Computed values

| Compound | System | Theory | Remark | Result |
|---|---|---|---|---|
| the reaction MoCl5* → MoCl4* + Cl* on Mo(110) precovered with 5.3 Cl per nm² | 1.12 nm² cell | r2SCAN+rVV10//rev-vdW-DF2 | the same calculation in rev-vdW-DF2 missed its lab check on clean surfaces' barriers; the layer rearranges into a higher form than its reference, and a lower one may exist; the barrier may be too low, as DFT didn't follow the whole path | E$_{a}$,app (from the gas-phase reactant) -4.71 eV |
| splitting of surface-bound Ir(C$_{2}$H$_{4}$)$_{2}$(acac) into Ir(C$_{2}$H$_{4}$)$_{2}$* and acac* at Ir(111) | acac: acetylacetonate | RPBE//rev-vdW-DF2 | it probably has a faster way to split; DFT didn't follow the whole path | E$_{a}$,app (from the gas-phase reactant) 0.65 eV |
| reaction Ru(EtCp)(dmpd)* → Ru(EtCp)* + dmpd* on Ru(0001) precovered with 5.0 H per nm² | 1.59 nm² cell, dmpd: 2,4-dimethylpentadienyl | rev-vdW-DF2 | this method missed its lab check on clean surfaces' barriers; the search may have missed a lower arrangement of the layer; any barrier to entering the layer is left out; DFT didn't follow the whole path | E$_{a}$,app (from the gas-phase reactant) -0.73 eV |
| cleavage of hydrogen from surface-bound CH$_{3}$CH$_{2}$CH$_{2}$CH$_{3}$, with CH$_{3}$CH$_{2}$CH$_{2}$CH$_{2}$ and H both staying adsorbed, on C54-TiSi$_{2}$(111) terminated by silicon | - | RPBE//rev-vdW-DF2 | - | E$_{a}$,app (from the gas-phase reactant) 1.98 eV |
| the reaction SiBr2(CH3)2* → SiBr(CH3)2* + Br* on W(110) | - | RPBE//rev-vdW-DF2 | the barrier may be too low, as DFT didn't follow the whole path; the top lies below the separated reactants or products | E$_{a}$,app (from the gas-phase reactant) 0.64 eV |
| Cl–H bond scission in adsorbed HCl on Rh(111) with a Cl precoverage of 4.0 × 10^14 cm⁻² | 1.01 nm² cell | optB88-vdW//rev-vdW-DF2 | the same calculation in rev-vdW-DF2 missed its lab check on clean surfaces' barriers; any barrier to entering the layer is left out; the saddle is mainly another motion than the bond's breaking | E$_{a}$,app (from the gas-phase reactant) -0.30 eV |
| elementary reaction SiH$_{3}$Cl* → SiH$_{2}$Cl* + H* on Si-terminated MoSi$_{2}$(112) (tetragonal phase) at a preadsorbed Si coverage of 16.9 nm⁻² | 1.24 nm² cell | RPBE//rev-vdW-DF2 | the layer has a lower arrangement that the search missed; the surface itself rearranges; counts from the reactant's rearranged layer | E$_{a}$,app (from the gas-phase reactant) 0.67 eV; ΔE$_{TS}$ relative to the clean surface (gas-phase reference for both) 0.19 eV |
| Si$_{2}$H$_{6}$* → SiH$_{3}$SiH$_{2}$* + H* on Si-terminated TiSi(210) (b < c < a) | - | r2SCAN+rVV10//rev-vdW-DF2 | the same calculation in rev-vdW-DF2 missed its lab check; the barrier may be far too high, as the path may not begin at the reactant's lowest pose | E$_{a}$,app (from the gas-phase reactant) -1.40 eV |
| the reaction CO2* → CO* + O* on Al/Ni-terminated NiAl(110) precovered with 4.3 CO per nm² | 0.94 nm² cell | r2SCAN+rVV10//rev-vdW-DF2 | the same calculation in rev-vdW-DF2 missed its lab check on clean surfaces' barriers; any barrier to entering the layer is left out; the saddle is mainly another motion than the bond's breaking | E$_{a}$,app (from the gas-phase reactant) -0.39 eV |
| reaction Cu(dmap)2* → Cu(CH3N(CH3)CH2C(CH3)O)(dmap)* + H* on Al-terminated θ-CuAl2(001) precovered with 15.9 Al per nm² | 1.83 nm² cell, dmap: 1-dimethylamino-2-propoxide | optB88-vdW//rev-vdW-DF2 | the same calculation in rev-vdW-DF2 missed its lab check on clean surfaces' barriers | E$_{a}$,app (from the gas-phase reactant) -3.10 eV; ΔE$_{TS}$ relative to the clean surface (gas-phase reference for both) 0.48 eV |